At the PET-OMat-S (machine-learned potential) level, tetragonal CdPt$_{5}$Sb (space group No. 123) shows a C$_{44}$ of 58.26 GPa, a polycrystalline Poisson's ratio ν (Hill average) of 0.362, a polycrystalline longitudinal elastic wave velocity v$_{l}$ of 3.838 km s⁻¹, a polycrystalline shear wave velocity of 1.784 km s⁻¹ and a Debye temperature Θ$_{D}$ from the average sound velocity of 228.6 K.

According to DFT (PBEsol), CaMg2NSb (space group P4/mmm) has a C$_{44}$ of 56.73 GPa, a polycrystalline Poisson's ratio ν (Hill average) of 0.184, a polycrystalline longitudinal elastic wave velocity v$_{l}$ of 6.103 km s⁻¹, a polycrystalline shear wave velocity of 3.797 km s⁻¹ and a Debye temperature Θ$_{D}$ from the average sound velocity of 472.9 K.

As measured, Nb0.6Mo0.4 (alloy, bcc, Im-3m) has a Debye temperature of 371 K (calorimetric). At the PET-OMAD-S (machine-learned potential) level, tetragonal Nb$_{3}$Mo$_{2}$ (space group No. 139) shows a C$_{44}$ of 40.94 GPa, a polycrystalline Poisson's ratio ν (Hill average) of 0.367, a polycrystalline longitudinal elastic wave velocity v$_{l}$ of 5.251 km s⁻¹, a polycrystalline shear wave velocity of 2.404 km s⁻¹ and a Debye temperature Θ$_{D}$ from the average sound velocity of 316.6 K.

According to SevenNet-0 (machine-learned potential), tetragonal RhNi$_{2}$AgAl$_{4}$ (space group No. 123) has a C$_{44}$ of 41.20 GPa, a polycrystalline Poisson's ratio ν (Hill average) of 0.425, a polycrystalline longitudinal elastic wave velocity v$_{l}$ of 5.051 km s⁻¹, a polycrystalline shear wave velocity of 1.822 km s⁻¹ and a Debye temperature Θ$_{D}$ from the average sound velocity of 258.8 K.

At the SevenNet-0 (machine-learned potential) level, Mg3CdO4 (space group P-6m2) shows a C$_{44}$ of 63.96 GPa, a polycrystalline Poisson's ratio ν (Hill average) of 0.349, a polycrystalline longitudinal elastic wave velocity v$_{l}$ of 6.390 km s⁻¹, a polycrystalline shear wave velocity of 3.077 km s⁻¹ and a Debye temperature Θ$_{D}$ from the average sound velocity of 440.0 K.

At the PET-OMat-S (machine-learned potential) level, tetragonal Hf$_{2}$TaWC$_{4}$ (space group No. 139) shows a C$_{44}$ of 174.3 GPa, a polycrystalline Poisson's ratio ν (Hill average) of 0.218, a polycrystalline longitudinal elastic wave velocity v$_{l}$ of 6.276 km s⁻¹, a polycrystalline shear wave velocity of 3.771 km s⁻¹ and a Debye temperature Θ$_{D}$ from the average sound velocity of 549.0 K.

At the PET-OMat-S (machine-learned potential) level, tetragonal ZrIr$_{2}$Pd (space group No. 123) shows a C$_{44}$ of 157.7 GPa, a polycrystalline Poisson's ratio ν (Hill average) of 0.260, a polycrystalline longitudinal elastic wave velocity v$_{l}$ of 5.069 km s⁻¹, a polycrystalline shear wave velocity of 2.888 km s⁻¹ and a Debye temperature Θ$_{D}$ from the average sound velocity of 380.1 K.

According to PET-OMat-S+D3(BJ) (machine-learned potential), rhombohedral ordered HgS$_{0.4}$Se$_{0.6}$ (space group No. 160) has a C$_{44}$ of 12.95 GPa, a polycrystalline Poisson's ratio ν (Hill average) of 0.366, a polycrystalline longitudinal elastic wave velocity v$_{l}$ of 3.018 km s⁻¹, a polycrystalline shear wave velocity of 1.387 km s⁻¹ and a Debye temperature Θ$_{D}$ from the average sound velocity of 153.1 K.

At the PET-OMat-S (machine-learned potential) level, hexagonal MnAgGa (space group No. 194) shows a C$_{44}$ of 21.89 GPa, a polycrystalline Poisson's ratio ν (Hill average) of 0.371, a polycrystalline longitudinal elastic wave velocity v$_{l}$ of 3.809 km s⁻¹, a polycrystalline shear wave velocity of 1.722 km s⁻¹ and a Debye temperature Θ$_{D}$ from the average sound velocity of 229.3 K.

At the PET-OMAD-S+D3(BJ) (machine-learned potential) level, trigonal CdTiSO$_{6}$ (space group No. 149) shows a C$_{44}$ of 40.95 GPa, a polycrystalline Poisson's ratio ν (Hill average) of 0.328, a polycrystalline longitudinal elastic wave velocity v$_{l}$ of 6.661 km s⁻¹, a polycrystalline shear wave velocity of 3.368 km s⁻¹ and a Debye temperature Θ$_{D}$ from the average sound velocity of 512.4 K.

At the MACE-MPA-0 (machine-learned potential) level, KCuS (space group P63/mmc) shows a C$_{44}$ of 15.21 GPa, a polycrystalline Poisson's ratio ν (Hill average) of 0.245, a polycrystalline longitudinal elastic wave velocity v$_{l}$ of 4.465 km s⁻¹, a polycrystalline shear wave velocity of 2.596 km s⁻¹ and a Debye temperature Θ$_{D}$ from the average sound velocity of 303.9 K.

According to PET-OMAD-S (machine-learned potential), trigonal BeHg$_{2}$ZnS$_{4}$ (space group No. 156) has a C$_{44}$ of 22.78 GPa, a polycrystalline Poisson's ratio ν (Hill average) of 0.341, a polycrystalline longitudinal elastic wave velocity v$_{l}$ of 4.018 km s⁻¹, a polycrystalline shear wave velocity of 1.973 km s⁻¹ and a Debye temperature Θ$_{D}$ from the average sound velocity of 240.2 K.

At the DFT (PBEsol) level, tetragonal BeInAlSe$_{4}$ (space group No. 82) shows a C$_{44}$ of 35.80 GPa, a polycrystalline Poisson's ratio ν (Hill average) of 0.262, a polycrystalline longitudinal elastic wave velocity v$_{l}$ of 4.083 km s⁻¹, a polycrystalline shear wave velocity of 2.319 km s⁻¹, a Debye temperature Θ$_{D}$ from the average sound velocity of 267.6 K and a hole effective mass (harmonic mean over directions) of 0.346 m_e.

According to PET-MAD-S 1.6 (machine-learned potential), hexagonal Ti$_{3}$CuN$_{2}$ (space group No. 194) has a C$_{44}$ of 64.56 GPa, a polycrystalline Poisson's ratio ν (Hill average) of 0.302, a polycrystalline longitudinal elastic wave velocity v$_{l}$ of 7.221 km s⁻¹, a polycrystalline shear wave velocity of 3.848 km s⁻¹ and a Debye temperature Θ$_{D}$ from the average sound velocity of 570.2 K.

At the MACE-MPA-0 (machine-learned potential) level, CdSc2O (space group R3m) shows a C$_{44}$ of 46.55 GPa, a polycrystalline Poisson's ratio ν (Hill average) of 0.292, a polycrystalline longitudinal elastic wave velocity v$_{l}$ of 5.846 km s⁻¹, a polycrystalline shear wave velocity of 3.170 km s⁻¹ and a Debye temperature Θ$_{D}$ from the average sound velocity of 409.7 K.

At the DFT (PBEsol) level, Ba2CdH6 (space group Fm-3m) shows a C$_{44}$ of 27.33 GPa, a polycrystalline Poisson's ratio ν (Hill average) of 0.221, a polycrystalline longitudinal elastic wave velocity v$_{l}$ of 3.841 km s⁻¹, a polycrystalline shear wave velocity of 2.299 km s⁻¹ and a Debye temperature Θ$_{D}$ from the average sound velocity of 311.7 K.

According to PET-MAD-S 1.6 (machine-learned potential), tetragonal AgZn$_{2}$InS$_{4}$ (space group No. 121) has a C$_{44}$ of 30.36 GPa, a polycrystalline Poisson's ratio ν (Hill average) of 0.352, a polycrystalline longitudinal elastic wave velocity v$_{l}$ of 4.532 km s⁻¹, a polycrystalline shear wave velocity of 2.164 km s⁻¹ and a Debye temperature Θ$_{D}$ from the average sound velocity of 258.9 K.

According to PET-OMat-S (machine-learned potential), tetragonal TaPt$_{2}$Ag (space group No. 139) has a C$_{44}$ of 99.94 GPa, a polycrystalline Poisson's ratio ν (Hill average) of 0.341, a polycrystalline longitudinal elastic wave velocity v$_{l}$ of 4.279 km s⁻¹, a polycrystalline shear wave velocity of 2.102 km s⁻¹ and a Debye temperature Θ$_{D}$ from the average sound velocity of 277.6 K.

At the MACE-MPA-0 (machine-learned potential) level, tetragonal HfTiMoAu (space group No. 99) shows a C$_{44}$ of 50.21 GPa, a polycrystalline Poisson's ratio ν (Hill average) of 0.327, a polycrystalline longitudinal elastic wave velocity v$_{l}$ of 4.230 km s⁻¹, a polycrystalline shear wave velocity of 2.147 km s⁻¹ and a Debye temperature Θ$_{D}$ from the average sound velocity of 275.6 K.

According to MACE-MPA-0+D3(BJ) (machine-learned potential), rhombohedral ordered GaTe$_{0.5}$Se$_{0.5}$ (space group No. 160) has a C$_{44}$ of 12.85 GPa and a polycrystalline Poisson's ratio ν (Hill average) of 0.259.

According to DFT (PBEsol), tetragonal CuHg$_{2}$GaS$_{4}$ (space group No. 82) has a C$_{44}$ of 33.99 GPa, a polycrystalline Poisson's ratio ν (Hill average) of 0.349, a polycrystalline longitudinal elastic wave velocity v$_{l}$ of 4.037 km s⁻¹, a polycrystalline shear wave velocity of 1.943 km s⁻¹ and a Debye temperature Θ$_{D}$ from the average sound velocity of 233.6 K.

According to SevenNet-l3i5+D3(BJ) (machine-learned potential), tetragonal YScIn$_{2}$N$_{4}$ (space group No. 99) has a C$_{44}$ of 94.42 GPa, a polycrystalline Poisson's ratio ν (Hill average) of 0.272, a polycrystalline longitudinal elastic wave velocity v$_{l}$ of 6.803 km s⁻¹, a polycrystalline shear wave velocity of 3.805 km s⁻¹ and a Debye temperature Θ$_{D}$ from the average sound velocity of 537.4 K.

According to MACE-MPA-0 (machine-learned potential), trigonal Ti$_{2}$TaMo$_{3}$ (space group No. 156) has a C$_{44}$ of 79.58 GPa, a polycrystalline Poisson's ratio ν (Hill average) of 0.367, a polycrystalline longitudinal elastic wave velocity v$_{l}$ of 5.341 km s⁻¹, a polycrystalline shear wave velocity of 2.448 km s⁻¹ and a Debye temperature Θ$_{D}$ from the average sound velocity of 323.9 K.

At the DFT (PBEsol) level, WPd4 (space group I4/mmm) shows a C$_{44}$ of 112.7 GPa, a polycrystalline Poisson's ratio ν (Hill average) of 0.328, a polycrystalline longitudinal elastic wave velocity v$_{l}$ of 4.969 km s⁻¹, a polycrystalline shear wave velocity of 2.513 km s⁻¹ and a Debye temperature Θ$_{D}$ from the average sound velocity of 342.4 K.

According to DFT (PBEsol), trigonal BaSrZn$_{2}$SiAl (space group No. 156) has a C$_{44}$ of 26.41 GPa, a bulk resistivity × MFP, directional mean of 19.39 10⁻¹⁶ Ω m², a (ρλ)_ab of 13.80 10⁻¹⁶ Ω m², a polycrystalline Poisson's ratio ν (Hill average) of 0.289, a polycrystalline longitudinal elastic wave velocity v$_{l}$ of 4.066 km s⁻¹ and a polycrystalline shear wave velocity of 2.214 km s⁻¹.

When Mn3Si (D0_3, Fm-3m) is measured, the ordered moment is 1.72 μB (for Mn, 4.2 K, C site). According to DFT (PBEsol), cubic Mn$_{3}$Si (space group No. 223) has a C$_{44}$ of 103.0 GPa, a highest spin moment of any atom of 0.531 μB, a polycrystalline Poisson's ratio ν (Hill average) of 0.315, a polycrystalline longitudinal elastic wave velocity v$_{l}$ of 7.492 km s⁻¹, a polycrystalline shear wave velocity of 3.895 km s⁻¹ and a Debye temperature Θ$_{D}$ from the average sound velocity of 590.7 K.

At the DFT (PBEsol) level, K2NiBr5 (space group I4mm) shows a C$_{44}$ of 4.03 GPa, a highest spin moment of any atom of 0.651 μB, a polycrystalline Poisson's ratio ν (Hill average) of 0.353, a polycrystalline longitudinal elastic wave velocity v$_{l}$ of 2.441 km s⁻¹, a polycrystalline shear wave velocity of 1.162 km s⁻¹ and a Debye temperature Θ$_{D}$ from the average sound velocity of 124.4 K.

At the SevenNet-0 (machine-learned potential) level, tetragonal Pb$_{6}$MgSe$_{7}$ (space group No. 139) shows a C$_{44}$ of 11.02 GPa, a polycrystalline Poisson's ratio ν (Hill average) of 0.286, a polycrystalline longitudinal elastic wave velocity v$_{l}$ of 2.996 km s⁻¹, a polycrystalline shear wave velocity of 1.640 km s⁻¹ and a Debye temperature Θ$_{D}$ from the average sound velocity of 177.2 K.

At the MACE-MPA-0 (machine-learned potential) level, tetragonal K$_{2}$NaVO$_{8}$ (space group No. 121) (remark: doubtful: it relaxed to a cell whose proportions differ from the given one's by over 8%) shows a C$_{44}$ of 9.18 GPa, a highest zone-center phonon frequency of the computed cell of 887.9 cm^-1, a ΔH$_{mix}$ relative to K$_{3}$VO$_{8}$ (I$\bar{4}$2m) and Na$_{3}$VO$_{8}$ (I$\bar{4}$2m) of 25.70 meV per atom and a polycrystalline Poisson's ratio ν (Hill average) of 0.391.

At the MACE-MPA-0 (machine-learned potential) level, rhombohedral CaIrGe$_{2}$ (space group No. 166) shows a C$_{44}$ of 30.24 GPa, a polycrystalline Poisson's ratio ν (Hill average) of 0.380, a polycrystalline longitudinal elastic wave velocity v$_{l}$ of 3.541 km s⁻¹, a polycrystalline shear wave velocity of 1.557 km s⁻¹ and a Debye temperature Θ$_{D}$ from the average sound velocity of 192.2 K.

At the PET-MAD-S 1.6 (machine-learned potential) level, tetragonal HfTa$_{2}$Mo (space group No. 123) shows a C$_{44}$ of 78.22 GPa, a polycrystalline Poisson's ratio ν (Hill average) of 0.294, a polycrystalline longitudinal elastic wave velocity v$_{l}$ of 4.007 km s⁻¹, a polycrystalline shear wave velocity of 2.164 km s⁻¹ and a Debye temperature Θ$_{D}$ from the average sound velocity of 272.3 K.

According to PET-MAD-S 1.6 (machine-learned potential), tetragonal CaLu$_{2}$Au$_{3}$ (space group No. 123) has a C$_{44}$ of 29.53 GPa, a polycrystalline Poisson's ratio ν (Hill average) of 0.317, a polycrystalline longitudinal elastic wave velocity v$_{l}$ of 3.008 km s⁻¹, a polycrystalline shear wave velocity of 1.558 km s⁻¹ and a Debye temperature Θ$_{D}$ from the average sound velocity of 184.8 K.